Compound  Space group  Method  Calculated bandgap energy [eV]  lab value
HfO2  P-3m1  r2SCAN+rVV10  5.0  HfO2 (phase not stated): band gap = 5.6 eV